formula; symmetry; system; method; result
orthorhombic Cu₂HgPbS₂Se₂; Fmm2; -; DFT-PBEsol; ΔH_f -0.21 eV per atom
tetragonal NiAu; P4/nmm; under 8 GPa; DFT-PBEsol; volume per atom 13.2 Å^3/atom
rhombohedral GeSi₆C; R3m; under 10 GPa; HSE12s+SOC; calculated E_g 0.00 eV
LaPdMnGe2; I-4m2; -; WC; total magnetic moment per atom 0.76 μB/atom